Calculations on Pb<sub>2</sub>Se<sub>3</sub>S (Fmm2, orthorhombic) with BEEF-vdW (remark: doubtful: the cell and its end members may not have kept one structure) yield an energy of mixing from PbSe2 and PbS2 in the I4/mcm structure of 11.07 meV/atom.